First-principles data

trigonal Ga2Fr2Sb2O7 in P-3m1 was studied in r2SCAN, where its field gradient Vzz (Sb) equals -31.9 ×10²¹ V/m², its field gradient's asymmetry (Sb) equals 0.00, its quadrupole coupling size (Sb) equals 419 MHz and its highest NQR line (Sb) equals 126 MHz. Within r2SCAN+U+rVV10, monoclinic VRb3Cl6 in C2/c is found to have a magnetic moment of 0.2 μB per atom.